Calculations on the reaction [C4H10Si]H* + Hf(NMe2)4 → [C4H10Si]Hf(NMe2)3* + HNMe2 (Hf(NMe2)4 = tetrakis(dimethylamido)hafnium) at a full inhibitor layer of butylsilane (bound by SiH3(nBu) → SiC4H11* + ½ H2; 4.7 per nm²) on bare W(110) surface (1.48 nm² surface unit cell, gas-phase pressure of 10 Pa) with transition-state theory on r2SCAN+rVV10 (remark: not checked against measurements; from a constrained structure, not a true saddle; with estimated vibrations) yield a log10(A / s⁻¹) for the reaction from the adsorbed state at 250 °C of 8.5 and a log10 k_fwd (k_fwd in s⁻¹, adsorbed reactant) at 250 °C of -37.8.
Calculations on the reaction Cu(hfac)2 → Cu(hfac)* + hfac* (Cu(hfac)2 = bis(hexafluoroacetylacetonato)copper) at a full inhibitor layer of aniline (bound by aniline → C6H6N* + ½ H2; 5.4 per nm²), less one molecule per cell, on bare Cu(111) (1.48 nm² cell, gas at 10 Pa) with transition-state theory on r2SCAN+rVV10 (remark: not checked against measurements; a lower path may exist; crowded by its periodic images; from a constrained structure, not a true saddle; other bonds change too; with estimated vibrations) yield a log10(A / s⁻¹) for the reaction from the adsorbed state at 250 °C of 14.0 and a log10 k_fwd (k_fwd in s⁻¹, adsorbed reactant) at 250 °C of -36.1.
With transition-state theory on r2SCAN+rVV10, we obtain for the reaction Si-H* + Si3H8 → Si-SiH(SiH3)2* + H2 on Si0.5Ge0.5(100)-(2×1), with one H on each dimer atom (1.22 nm² cell, gas at 10 Pa) (remark: this method missed its lab check on sticking probabilities; one random arrangement of the alloy; with estimated vibrations) a log10(A / s⁻¹) for the reaction from the adsorbed state at 250 °C of 13.0 and a log10 k_fwd (k_fwd in s⁻¹, adsorbed reactant) at 250 °C of -7.8.
With transition-state theory on r2SCAN+rVV10, we obtain for the reaction Ru(cymene)(chd) → Ru(cymene)* + chd* (Ru(cymene)(chd) = (1,3-cyclohexadiene)(p-cymene)ruthenium) at a full inhibitor layer of butanethiol (bound by BuSH → C4H9S* + ½ H2; 5.6 per nm²), less one molecule per cell, on TiN(100) (clean surface) (1.78 nm² surface unit cell, gas-phase pressure of 10 Pa) (remark: not checked against measurements; from a constrained structure, not a true saddle; the reference layer relaxed to a lower form; with estimated vibrations) a log10(A / s⁻¹) for the reaction from the adsorbed state at 250 °C of 12.6 and a log10 k_fwd (k_fwd in s⁻¹, adsorbed reactant) at 250 °C of -70.5.
Calculations on the reaction [C12H28NSi]* + Ru(EtCp)2 → EtCp* + [C12H28NSi]Ru(EtCp)* (Ru(EtCp)2 = bis(ethylcyclopentadienyl)ruthenium) at a full inhibitor layer of (dimethylamino)dimethyl(octyl)silane (bound by SiMe2(nOct)(NMe2) → SiC12H28N* + ½ H2; 1.9 per nm²) on bare Ru(0001) surface (1.57 nm² surface unit cell, gas-phase pressure of 10 Pa) with transition-state theory on r2SCAN+rVV10 (remark: not checked against measurements; from a constrained structure, not a true saddle; with estimated vibrations) yield a log10(A / s⁻¹) for the reaction from the adsorbed state at 250 °C of 12.8 and a log10 k_fwd (k_fwd in s⁻¹, adsorbed reactant) at 250 °C of -28.9.
Calculations on the reaction Hf(NMe2)4 → HfC8H24N4(H)* (in which the surface's O-H bond parts, with what it took from the surface in brackets; Hf(NMe2)4 = tetrakis(dimethylamido)hafnium) at a full inhibitor layer of butyl(dimethylamino)dimethylsilane (bound by SiMe2(nBu)(NMe2) + H* → SiC6H15* + C2H7N; 2.5 per nm²), less one molecule per cell, on amorphous HfO2 with 6.7×10¹⁴ OH/cm² (1.19 nm² surface unit cell, gas-phase pressure of 10 Pa) with transition-state theory on r2SCAN+rVV10 (remark: not checked against measurements; one patch of a glass that a learned potential made; with estimated vibrations) yield a log10(A / s⁻¹) for the reaction from the adsorbed state at 250 °C of 13.2 and a log10 k_fwd (k_fwd in s⁻¹, adsorbed reactant) at 250 °C of 11.7.
With transition-state theory on r2SCAN+rVV10, we obtain for the reaction O-H* + WF6 → O-WF5* + HF at a full inhibitor layer of (dimethylamino)trimethylsilane (bound by SiMe3(NMe2) + H* → SiC3H9* + C2H7N; 2.7 per nm²) on amorphous Al2O3 with 7.2×10¹⁴ OH/cm² (1.11 nm² surface unit cell, gas-phase pressure of 10 Pa) (remark: not checked against measurements; one patch of a glass that a learned potential made; the slab has a lower form; with estimated vibrations) a log10(A / s⁻¹) for the reaction from the adsorbed state at 400 °C of 11.0 and a log10 k_fwd (k_fwd in s⁻¹, adsorbed reactant) at 400 °C of 1.1.
With transition-state theory on r2SCAN+rVV10, we obtain for the reaction [C4H9S]* + Ru(tmm)(CO)3 → [C4H9S]Ru(tmm)(CO)2* + CO (Ru(tmm)(CO)3 = tricarbonyl(trimethylenemethane)ruthenium) at a full inhibitor layer of butanethiol (bound by BuSH → C4H9S* + ½ H2; 5.0 per nm²) on Mo(110) + (2×1)-O(3-fold hollow) at θ = 1/2 (1.82 nm² surface unit cell, gas-phase pressure of 10 Pa) (remark: not checked against measurements; from a constrained structure, not a true saddle; with estimated vibrations) a log10(A / s⁻¹) for the reaction from the adsorbed state at 250 °C of 12.5 and a log10 k_fwd (k_fwd in s⁻¹, adsorbed reactant) at 250 °C of -18.4.